Simulation summary

TASK run on HfSn2S5Se [Cm, no. 8] finished: electron band mass = 0.88 mₑ